According to HSE, missing oxygen atom in amorphous In-Ga-Zn oxide with In, Ga and Zn in the atomic ratio 2:1:1 (averaged over 3 sites with 2 In and 2 Zn around the O site) (remark: a learned potential made the glass; probably too shallow; leaves out levels buried in the valence band; some of its traps are shallow in r2SCAN, and may ionise in a larger cell) has an occupied Kohn–Sham defect level relative to the CBM, q = 0 of -1.30 eV.

At the r²SCAN level, V_OH defect (one H inside an O vacancy) in a-In-Ga-Zn-O with In:Ga:Zn = 4:2:3 (averaged across sites) (remark: a learned potential made the glass; not checked against measurements; leaves out levels buried in the valence band, so may be too shallow; some of its traps are shallow in r2SCAN, and may ionise in a larger cell) shows an occupied Kohn–Sham defect level relative to the CBM, q = -1 of -0.18 eV.

At the DD-PBE0 level, interstitial H in amorphous In-Ga oxide (In:Ga = 3:1) (mean over sites) (remark: a learned potential made the glass; not checked against measurements; leaves out levels buried in the valence band, so may be too shallow; some of its traps are shallow in r2SCAN, and may ionise in a larger cell) shows a filled Kohn-Sham defect level relative to the conduction band minimum (charge -1, as a hydroxyl beside two trapped electrons) of -1.34 eV.

At the HSE level, an O vacancy holding one H in amorphous Ga-Zn oxide (Ga:Zn = 5:1) (mean over 17 sites with 3 Ga around the site) (remark: a learned potential made the glass; not checked against measurements; leaves out levels buried in the valence band) shows an occupied Kohn–Sham defect level relative to the CBM, q = -1 of -1.93 eV.

At the HISS level, interstitial H in non-crystalline Ga-Zn oxide of metal ratio Ga:Zn = 1:2 (averaged across sites) (remark: a learned potential made the glass; not checked against measurements; leaves out levels buried in the valence band, so may be too shallow; some of its traps are shallow in r2SCAN, and may ionise in a larger cell) shows a filled Kohn-Sham defect level relative to the conduction band minimum (charge -1, as a hydroxyl beside two trapped electrons) of -1.69 eV.

At the HSE level, missing oxygen atom in amorphous In-Ga-Zn oxide with In, Ga and Zn in the atomic ratio 3:2:1 (averaged over 3 sites with 2 In and 2 Ga around the O site) (remark: a learned potential made the glass; probably too shallow; leaves out levels buried in the valence band; some of its traps are shallow in r2SCAN, and may ionise in a larger cell) shows an occupied Kohn–Sham defect level relative to the CBM, q = 0 of -1.12 eV.

At the HSE06 (relaxed in HSE06) level, interstitial H in non-crystalline In-Zn oxide of metal ratio In:Zn = 2:1 (averaged across sites) (remark: a learned potential made the glass; not checked against measurements; leaves out levels buried in the valence band, so may be too shallow; some of its traps are shallow in r2SCAN, and may ionise in a larger cell) shows a filled Kohn-Sham defect level relative to the conduction band minimum (charge -1, as a hydroxyl beside two trapped electrons) of -0.65 eV.

At the DD-PBE0 level, an O vacancy holding one H in amorphous InGaZnO4 (mean over sites) (remark: a learned potential made the glass; not checked against measurements; leaves out levels buried in the valence band, so may be too shallow; some of its traps are shallow in r2SCAN, and may ionise in a larger cell) shows an occupied Kohn–Sham defect level relative to the CBM, q = -1 of -1.59 eV.

At the HISS level, hydrogen-occupied oxygen vacancy (one H) in amorphous Ga2O3 (averaged across sites) (remark: a learned potential made the glass; not checked against measurements; leaves out levels buried in the valence band, so may be too shallow) shows an occupied Kohn–Sham defect level relative to the CBM, q = -1 of -2.68 eV.

At the HISS level, missing oxygen atom in amorphous In-Ga-Zn oxide with In, Ga and Zn in the atomic ratio 2:1:3 (averaged across sites) (remark: a learned potential made the glass; leaves out levels buried in the valence band, so may be too shallow; some of its traps are shallow in r2SCAN, and may ionise in a larger cell) shows an occupied Kohn–Sham defect level relative to the CBM, q = 0 of -1.51 eV.

According to HSE06 (relaxed in HSE06), an O vacancy in amorphous In-Ga-Zn oxide (In:Ga:Zn = 1:3:2) (mean over sites) (remark: a learned potential made the glass; probably too shallow; leaves out levels buried in the valence band, so may be too shallow) has an occupied Kohn–Sham defect level relative to the CBM, q = 0 of -1.89 eV.

At the HSE level, V_OH defect (one H inside an O vacancy) in a-In-Ga-Zn-O with In:Ga:Zn = 2:1:2 (averaged across sites) (remark: a learned potential made the glass; not checked against measurements; leaves out levels buried in the valence band, so may be too shallow; some of its traps are shallow in r2SCAN, and may ionise in a larger cell) shows an occupied Kohn–Sham defect level relative to the CBM, q = -1 of -0.78 eV.

At the HSE level, an O vacancy in amorphous In-Ga-Zn oxide (In:Ga:Zn = 10:1:1) (mean over sites) (remark: a learned potential made the glass; probably too shallow; leaves out levels buried in the valence band, so may be too shallow; some of its traps are shallow in r2SCAN, and may ionise in a larger cell) shows an occupied Kohn–Sham defect level relative to the CBM, q = 0 of -0.87 eV.

At the HSE level, oxygen vacancy (V_O) in amorphous gallium zinc oxide with Ga:Zn = 1:5 (averaged across sites) (remark: a learned potential made the glass; probably too shallow; leaves out levels buried in the valence band, so may be too shallow) shows an occupied Kohn–Sham defect level relative to the CBM, q = 0 of -1.62 eV.

At the HISS level, an O vacancy in amorphous Ga-Zn oxide (Ga:Zn = 2:1) (mean over sites) (remark: a learned potential made the glass; leaves out levels buried in the valence band, so may be too shallow) shows an occupied Kohn–Sham defect level relative to the CBM, q = 0 of -3.01 eV.

According to HSE, V_OH defect (one H inside an O vacancy) in a-In-Ga-Zn-O with In:Ga:Zn = 1:2:1 (mean over 3 sites with 1 In + 2 Ga + 1 Zn around the site) (remark: a learned potential made the glass; not checked against measurements; leaves out levels buried in the valence band; some of its traps are shallow in r2SCAN, and may ionise in a larger cell) has an occupied Kohn–Sham defect level relative to the CBM, q = -1 of -0.98 eV.